DFT results

formula & symmetry & system & theory & remark & result & experiment \\
\hline
indium manganese zirconium sulfide In2MnZr2S6 & C2/m & - & LDA & not the ground state & highest spin magnetic moment among all atomic sites 4.213 μB & - \\
yttrium scandium aluminum nitride YScAlN3 & Cm & - & r²SCAN & - & hole conductivity effective mass (directional harmonic mean) 0.514 m_e; arithmetic mean of the Voigt and Reuss shear moduli 108.5 GPa; Young's modulus (Voigt–Reuss–Hill average) 266.5 GPa; formation energy referenced to the C2/m phases of Sc2AlN3 and Y2AlN3 46.87 meV atom⁻¹; Poisson's ratio (Hill) 0.228; polycrystalline longitudinal sound velocity 8.037 km s⁻¹ & - \\
CdHg2Zn2S5 & R3m & - & GGA-PBEsol & - & arithmetic mean of the Voigt and Reuss shear moduli 20.75 GPa; Young's modulus (Voigt–Reuss–Hill average) 56.27 GPa; single-crystal elastic constant C11 88.77 GPa; single-crystal elastic constant C12 49.75 GPa; single-crystal elastic constant C13 48.00 GPa & - \\
Ba2F2BrI & P4mm & neutral H interstitial, 24-atom cell & r²SCAN & doubtful: two programs disagree under PBEsol & highest spin magnetic moment among all atomic sites 0.670 μB & - \\
Ca-Mg-In compound CaMgIn & P-62m & - & GGA-PBEsol & without LO-TO splitting & ω_max(Γ) 210 cm^-1 & - \\
Sc5P4O & I4 & - & SOGGA11 & - & density of states N(E) averaged over approximately E_F ± 0.4 eV 0.221 states/eV per atom & - \\
Mn-Ga compound Mn2Ga5 & P4/mbm & Mo_{Mn}, site fraction 1/12 & MACE-MPA-0 (machine-learned potential) & - & energy of substitution 0.37 eV & - \\
CrRu3 & P-6m2 & (11-20) surface, 8.0 Å film & HSE06 & - & density of states N(E) averaged over approximately E_F ± 0.2 eV 0.668 states/eV per atom & - \\
titanium sulfide TiS & P63/mmc & B_{S}, site fraction 1/18 & HSE06 & - & density of states N(E) averaged over approximately E_F ± 0.4 eV 0.351 states/eV per atom & - \\
Y-Lu-Ni-Cd compound YLu3Ni16Cd4 & P-43m & - & BEEF-vdW & - & mean atomic volume 14.5 A^3/atom & - \\
tantalum niobium cobalt silicide TaNbCoSi2 & Imm2 & - & PET-OMat-S (machine-learned potential) & - & bulk modulus B 209 GPa & - \\
Ti5Pd3 & P4/mmm & (110) surface, 8.2 Å film & HSE06 & - & work function Φ 4.04 eV & - \\
Zr3Ni4BiAsSb2 & I222 & - & GAM & - & mean atomic volume 20.3 A^3/atom & - \\
chalcopyrite CdSiAs2 & - & - & r²SCAN & doubtful & ε_s 13.9 & - \\
Ta4FeP & P4/mcc & neutral Fe vacancy, 24-atom cell & GGA-PBEsol & - & density of states N(E) averaged over approximately E_F ± 0.4 eV 0.862 states/eV per atom & - \\
SnGeTe2 & C2 & V_{Sn}^0 (site 3 of 3), calculated in a cell of 36 atoms & r²SCAN & - & average outward relaxation of the first-neighbor shell around the defect 0.002 angstrom; largest atomic shift in the host crystal 0.331 angstrom & - \\
Pd3AsSe & C2/m & - & r2SCAN+rVV10 & - & mean atomic volume 17.6 A^3/atom & - \\
(11-20) Al2PSb surface & R3m & 10.3-Å-thick slab & HSE06 & - & calculated minimum direct band gap 1.461 eV & - \\
(010) double perovskite La2MnNiO6 surface & P21/c & 8.1-Å-thick slab & SevenNet-0 (machine-learned potential) & - & surface formation energy 1.04 J/m2 & - \\
Sc4Ga2O & I4/mmm & - & SevenNet-l3i5 (machine-learned potential) & - & lowest zone-centre optic mode frequency (negative when imaginary) -95.47 cm^-1 & - \\
BaSrSH2 & C2/m & - & r²SCAN & - & ρ 3.663 g/cm³; mean distance to the closest neighbouring atom 2.700 angstrom; a 16.08 angstrom; lattice parameter b 4.355 angstrom; cell parameter along the c axis 7.572 angstrom; β (conventional cell) 117.6 ° & - \\
Sr2TeH2 & I4/mmm & (100) surface, 10.3 Å film & r2SCAN+D3(BJ)-ATM+SOC & doubtful: it includes the strain energy of another functional's geometry & surface formation energy 1.08 J/m2 & - \\
titanium tungsten silicide TiWSi4 & C2/m & (100) facet, 13.6-Å-thick slab & optPBE-vdW & - & density of states N(E) averaged over approximately E_F ± 0.2 eV 0.531 states/eV per atom & - \\
niobium tungsten molybdenum carbide NbWMo2C2 & P21 & - & r2SCAN+D3(BJ) & - & density of states N(E) averaged over approximately E_F ± 0.4 eV 0.474 states/eV per atom & - \\
BaZn & - & (110) film, about 11 Å thick, with Ca for the outermost Ba & r²SCAN & - & work function Φ 2.96 eV & - \\
La5Sb3Br & P63/mcm & V_{Br}^0, calculated in a cell of 36 atoms & GGA-PBEsol & - & density of states N(E) averaged over approximately E_F ± 0.4 eV 0.834 states/eV per atom & - \\
CrAlF6 & R-3 & (11-20) surface, 9.9 Å film & PBEsol+DMFT & - & largest paramagnetic-state d-shell local moment at long times 2.942 μB; largest instantaneous d-shell magnetic moment 3.021 μB & - \\
silver chloride AgCl & R3m & V_{Cl}^0 (site 1 of 3), calculated in a cell of 24 atoms & HSE06 & - & calculated max. energy gap near E_F 2.546 eV; calculated energy separation between the highest filled and lowest empty states 0.000 eV & undoped AgCl (NaCl-type, Fm-3m): band gap 3.25 eV (single crystal, indirect, optical absorption) \\
V2IrC & R3m & - & r2SCAN+D3(BJ)-ATM+SOC & - & density of states N(E) averaged over approximately E_F ± 0.2 eV 0.496 states/eV per atom; avg. Fermi velocity v_F 3.152 10⁵ m/s & - \\
Ca-Ag-In compound Ca2Ag3In2 & C2/m & (100) facet, 10.2-Å-thick slab & rMS-RPBEl & - & density of states N(E) averaged over approximately E_F ± 0.2 eV 0.590 states/eV per atom & - \\
potassium lanthanum ruthenium oxide K2LaRuO6 & Fm-3m & V_{K}^0, calculated in a cell of 30 atoms & revTPSS & - & density of states N(E) averaged over approximately E_F ± 0.4 eV 0.450 states/eV per atom & - \\
SrLaAsS & R3m & - & r²SCAN & - & E_f -2.09 eV per atom & - \\